Simulation summary

Within ωB97X-D3(BJ), gaseous Co(OSi(OH)3)Cp is found to have a μ_tot of 2.22 D.

gaseous ZrMe2 (name: dimethylzirconium) was studied in ωB97M-V without VV10//ωB97X-D3(BJ) (remark: a ground state's spin is unsure), where its μ_tot equals 1.49 D.

Within ωB97M-V without VV10//ωB97X-D3(BJ), gaseous Ir(Me-amd)(CO) (name: carbonyl(N,N'-dimethylacetamidinato)iridium) is found to have a μ_tot of 4.59 D.

gaseous WMe6 was studied in PBE0-D3(BJ), where its molecular dipole equals 1.41 D, its highest occupied molecular orbital (HOMO) energy equals -6.98 eV, its calculated HOMO–LUMO gap equals 4.88 eV, its zero-point energy (ZPE) equals 569.4 kJ/mol, its S°_298 equals 455 J/(mol K) and its harmonic vibrational frequency of the most intense IR band equals 511 cm⁻¹.